DFT results

PbSe [Cmcm], 2D form, 4-layer-thick film
functional: LDA
electron affinity (EA): 3.9 eV
experimental value: PbSe (Fm-3m): electron affinity 4.2 eV

GaAl3As4 [Cm], (010) surface, 4.0 Å film
functional: HSE06@PBE
electron affinity (EA): 3.4 eV

rhombohedral MoS2, 2D form, 2-layer-thick film
functional: rev-vdW-DF2
remark: doubtful
electron affinity (EA): 4.5 eV
experimental value: MoS2 (P63/mmc): electron affinity 4 eV

CdZn3O4 [P3m1], (11-20) surface, 6.6 Å film
functional: r2SCAN
electron affinity (EA): 4.7 eV